DFT results

Compound & Space group & System & Theory & Remark & Result \\
\hline
bixbyite In₂O₃ & Ia3̄, No. 206 & Ga-Al pair (Ga_In–Al_In), charge +1, spin 1/2, on the In site with 6 O at a mean 2.18 Å and the In site with 6 O at a mean 2.19 Å, about C1 symmetry, nucleus: In with 6 O at 2.12 to 2.35 Å, 2.35 Å from the atom with the most spin & r²SCAN on HSE06 geometries & - & ¹¹⁵In nuclear quadrupole coupling constant 170 MHz; site spin magnetisation (Voronoi-cell integration) -0.004 electrons \\
monoclinic HfO2 & P21/c & In on Hf's site next to interstitial Li, charge -1, spin 1/2, about C1 symmetry, nucleus: In with 7 O at 2.14 to 2.42 Å and 1 Li at 2.42 Å, part of the defect, 4.95 Å from the atom with the most spin & HSE06 hybrid DFT & this charge is never the stable one & ¹¹⁵In nuclear quadrupole coupling constant 87.9 MHz; η_Q 0.82; site spin magnetisation (Voronoi-cell integration) 0.000 electrons \\
monoclinic InGaZnO₄ & P2/m, No. 10 & Zn-Li pair (Zn_Ga–Li_Zn), Ga and Zn ordered in rows, charge -1, spin 1/2, about C1 symmetry, nucleus: In with 6 O at 2.14 to 2.25 Å, 3.11 Å from the atom with the most spin & HSE06 hybrid DFT & - & ¹¹⁵In nuclear quadrupole coupling constant 193 MHz; η_Q 0.45; site spin magnetisation (Voronoi-cell integration) -0.002 electrons; s-orbital spin population in the atom's PAW sphere -0.001 electrons; N_p↑ − N_p↓ in the atom's PAW sphere -0.002 electrons \\